Calculated properties

With r2SCAN, we obtain for La2Ru2Ga [Cmce] a DOS(EF) of 0.59 per eV per atom. Calculations on Sn3Y5P [P63/mcm] with r2SCAN yield a DOS(EF) of 0.19 per eV per atom. With r2SCAN, we obtain for RhRuNi [Imm2] a DOS(EF) of 0.99 per eV per atom. With r²SCAN+rVV10, we obtain for PaDyPo4 [Imm2] a DOS(EF) of 0.21 per eV per atom. Calculations on ordered BaPt3Sn0.5Si0.5 [C2/m] with r2SCAN yield a DOS(EF) of 0.26 per eV per atom. Calculations on Pd3TaTi2 [Cmmm] with r2SCAN yield a DOS(EF) of 0.78 per eV per atom. Calculations on Cr5Sb4 [I4/m] with r2SCAN yield a DOS(EF) of 0.50 per eV per atom. With r²SCAN+rVV10, we obtain for In2CaSb2 [R-3m] a DOS(EF) of 0.037 per eV per atom.